First-principles data

The reaction 1/2 F2(g) → F(surface) on initially bare InP(110), after adsorbing 8.2 F per nm² (1.47 nm² cell) was studied in HSE06//r2SCAN+rVV10 (remark: r2SCAN+rVV10 missed its lab check on metals; a rebuilt layer, which a real surface needn't reach), where its coverage-averaged reaction energy, 0 → this coverage equals -3.34 eV and its mean differential reaction energy over the coverage step from 5.4 per nm² to this coverage equals -3.26 eV. Within LAK on r2SCAN geometries, a Ga atom (bonded to 5 O at 1.86 to 2.08 Å) in In-Ga-Zn oxide (amorphous, 1:3:2 metal atomic ratio) (sample 5, generated by quenching, no defect introduced) (remark: such values missed their lab check; a learned potential made the glass) is found to have a C_Q(⁷¹Ga) of 11.9 MHz. Within r²SCAN, an O atom (bonded to 1 In and 3 Zn; 3.59 Å from the defect) at interstitial H (charge -1; as H on metal; nearest metals Zn at 1.5 Å, In at 2.2 Å, Zn at 2.5 Å, In at 2.6 Å and Zn at 2.8 Å) in In-Zn-O in the amorphous phase (In:Zn at. ratio 1:2) (remark: such values missed their lab check; a learned potential made the glass; usually not the lowest form at this charge; includes a lasting rearrangement of the glass) is found to have an electric quadrupole coupling constant C_Q of the O-17 nucleus of -2.89 MHz and a quadrupolar asymmetry parameter ηQ of 0.70. Within r2SCAN+rVV10//rev-vdW-DF2, Ir(CH2CHCH2)(CO)3 adsorbed on Al/Ir-terminated IrAl(110) (remark: the same calculation in rev-vdW-DF2 missed its lab check on binding energies; some starts fell apart, so it may be short-lived) is found to have a Gibbs adsorption energy within the harmonic approximation at 200 °C and 10 Pa of -2.47 eV, a Gibbs adsorption energy within the harmonic approximation at 300 °C and 10 Pa of -2.15 eV and a Gibbs adsorption energy within the harmonic approximation at 400 °C and 10 Pa of -1.83 eV. A surface Hf atom (bonded to 6 O, and to S of the adsorbate; 3.3 Å below the adsorbate-free surface's top heavy atom) beside intact adsorbed EtSH on amorphous HfO2 with a surface OH density of 6.7 nm⁻² (at a coverage of 0.84/nm²) was studied in r2SCAN ΔSCF on r2SCAN+rVV10 geometries (remark: its lab check passed, but had no case like this; one small patch, and a learned potential made the glass; its calibration, in a metal, may not carry over; less sure for a transition metal in a compound), where its Hf 4f7/2 core-level binding energy (CLBE, from the surface's pre-adsorption vacuum level, aligned to one measured peak) equals 20.74 eV. Within binary-encounter-Bethe (BEB) theory on Hartree-Fock orbitals with an ωB97M-V threshold, gaseous SiH3CH2SiH2Me (name: 1,3-disilabutane) (remark: not checked against measurements) is found to have a total ionisation cross section σ_ion for 12 eV electrons of 0.174 Å², a total ionisation cross section σ_ion for 15 eV electrons of 1.62 Å², a total ionisation cross section σ_ion for 20 eV electrons of 5.00 Å², a total ionisation cross section σ_ion for 30 eV electrons of 9.76 Å², a total ionisation cross section σ_ion for 50 eV electrons of 13.2 Å² and a total ionisation cross section σ_ion for 70 eV electrons of 13.6 Å². Within HISS, threefold-coordinated Si atom bonded to two Si and one O, close to the interface of Hf0.5Zr0.5O2/SiO2 on Si(001) (depth 0.5 Å in the Si, lower (001) face against SiO2, interface 4) (remark: one site in one model; one charge is only metastable; the same calculation in HSE06 failed its lab check) is found to have a 0/-1 trap level above the silicon valence band edge of 1.45 eV. Within r2SCAN + one-dimensional multiphonon theory with HSE06 coupling, Ir on the Al site in α-Al2O3 (R-3c) (N↑ − N↓ equivalent to 1 μB at q = -1 and 2 μB at q = -2) (remark: one charge is never the lowest (negative U); the spin is unsure; other routes probably dominate; such values missed their lab check badly, and real capture can be far faster) is found to have an electron capture cross section by direct multiphonon emission at 300 K for the defect in charge state -1 of 9.1e-23 cm². Within r2SCAN+rVV10, the reaction H* + H* → H2(g) (recombinative desorption) at neighbouring atoms of two dimers in one row (Si-H and Si-H) on otherwise clean Si(001)-2×1 with one As atom at the other end of the first atom's dimer (A = 2.36 nm² per surface cell) (remark: not checked against measurements; a bare dimer is flat rather than buckled in some state) is found to have an energy of reaction to the separated products of 2.13 eV and an energy change of reaction up to the adsorbed products of 2.19 eV. Within r2SCAN+rVV10//rev-vdW-DF2, HCO adsorbed on Mo(110) precovered with 6.2 O per nm² (1.12 nm² cell) (remark: the same calculation in rev-vdW-DF2 missed its lab check on clean surfaces) is found to have a ΔEf (vs. CH4(g), H2O(g), H2(g)) of 0.72 eV and a change in adsorption energy relative to the clean surface (positive = weaker binding) of 0.47 eV. Within rev-vdW-DF2, BuSH adsorbed on bare W(110) (0.88 intact molecules per nm²) (remark: at best metastable, as a reacted form is lower in r2SCAN+rVV10) is found to have a shortest bond from adsorbate S to surface W of 2.44 Å. Within LAK on r2SCAN geometries, an O atom (neighbours Ga at 1.85 Å (which has 3 O), Ga at 1.91 Å (5 O), Ga at 1.95 Å (5 O); 2.91 Å from the defect) at an O vacancy (charge +1; the missing O was bonded to 3 Ga; nearest metals Ga at 1.7 Å, Ga at 2.0 Å, Ga at 2.3 Å, Ga at 3.1 Å and Ga at 3.6 Å) in amorphous Ga2O3 (a-Ga2O3) (remark: a learned potential made the glass; this form is never the stable one in HSE06) is found to have a s-projected atomic spin population (PAW sphere) of 0.006 electrons and a p spin population ρp inside the atom's PAW sphere of 0.060 electrons. a 3-layer stack of BN in Ab Bc Ca stacking (sites labeled bottom to top, uppercase for anions and lowercase for cations) was studied in rev-vdW-DF2 (remark: not checked against measurements), where its vdW gap d_vdW between layers 1 and 2 from the bottom (atomic plane to atomic plane) equals 3.274 Å and its vdW gap d_vdW between layers 2 and 3 from the bottom (atomic plane to atomic plane) equals 3.274 Å. Within r2SCAN-D4//ωB97X-D3(BJ), the gas-phase dissociative ionization e⁻ + SiF3(O2CH) → SiF2(O2CH) + F⁺ + 2 e⁻ (remark: not checked against measurements) is found to have a thermodynamic threshold energy at 0 K of 24.19 eV. A surface Ru atom (bonded to 2 H, 6 Al and 4 Ru; 0.1 Å above the adsorbate-free surface's top heavy atom) beside reacted CoCp2 (split into C10H8Co (on Ru) and 2 × H (on Ru)) on bare RuAl(110) (coverage 1.00 per nm²) was studied in r2SCAN ΔSCF on r2SCAN+rVV10 geometries (remark: its lab check passed, but had no case like this; its calibration, in a metal, may not carry over; other products may be lower), where its binding energy of the Ru 3d5/2 photoemission line (zero at the Fermi level, calibrated using one measured line) equals 278.85 eV. polar orthorhombic (Pca21) Hf0.5Zr0.5O2 (stress-free, one quasi-random Hf16Zr16O64 cell, uniform polarization reversal with oxygen crossing the cation planes, through Pbcm) was studied in GGA-PBEsol (remark: not checked against measurements), where its polarization reversal barrier equals 152.4 meV per formula unit and its spontaneous polarisation along c, taken as half the switched charge equals 67.0 μC/cm2.